DFT results

N/Ge(100), coverage 12.5 N nm⁻², adsorbed on the clean p(2×2) buckled-dimer reconstruction, removal of one surface atom as Ge(g), surface unit cell of 1.28 nm² by r²SCAN+rVV10 (remark: not checked against measurements; a rebuilt layer, which a real surface needn't reach; an upper bound) -> lowest-energy removal cost among the sites examined, any ligands taken off the surface 4.53 eV